Simulation summary

a-InGaZnO4 cooled at a rate of 270 × 10¹² K/s, Zn atom (bonded to 3 O; 2.86 Å from the defect) at interstitial H (charge -1; as H on metal; nearest metals In at 1.9 Å, In at 1.9 Å, Zn at 2.9 Å, Ga at 3.1 Å and Zn at 3.7 Å) by DFT-r2SCAN (remark: not checked against measurements; a learned potential made the glass; usually not the lowest form at this charge; without the cell's charged background, about 0.2 eV higher per unit of positive charge; with the core hole its sign may differ) => initial-state contribution to the Zn 1s binding energy shift from the average over Zn atoms in the defect-free film 0.54 eV, initial-state ΔBE(Zn 1s) vs. the same atom without the defect -0.16 eV
amorphous In-Ga-Zn oxide (In:Ga:Zn = 1:3:6), Zn atom (bonded to 4 O; to 5 O without the defect; 3.12 Å from the defect) at an O vacancy holding one H (charge -1; as H on metal; the missing O was bonded to 1 In, 1 Ga and 1 Zn; nearest metals Ga at 2.1 Å, Zn at 2.3 Å, Zn at 3.1 Å, In at 3.4 Å and Zn at 3.5 Å) by DFT-r2SCAN (remark: not checked against measurements; a learned potential made the glass; it may ionize in a larger cell; metals trap two of the electrons, and in HSE06 such forms are almost never as stable as charge +1; without the cell's charged background, about 0.2 eV higher per unit of positive charge; with the core hole its sign may differ) => initial-state contribution to the Zn 1s binding energy shift from the average over Zn atoms in the defect-free film -0.14 eV, initial-state ΔBE(Zn 1s) vs. the same atom without the defect -0.24 eV
amorphous In-Ga-Zn oxide (In:Ga:Zn = 1:1:2), Zn atom (bonded to 4 O; 2.34 Å from the defect) at interstitial H (charge -1; as H on metal; nearest metals Zn at 1.7 Å, In at 2.1 Å, Zn at 2.3 Å, Ga at 2.6 Å and In at 3.2 Å) by DFT-r2SCAN (remark: not checked against measurements; a learned potential made the glass; usually not the lowest form at this charge; without the cell's charged background, about 0.2 eV higher per unit of positive charge; with the core hole its sign may differ) => initial-state contribution to the Zn 1s binding energy shift from the average over Zn atoms in the defect-free film 0.12 eV, initial-state ΔBE(Zn 1s) vs. the same atom without the defect -0.17 eV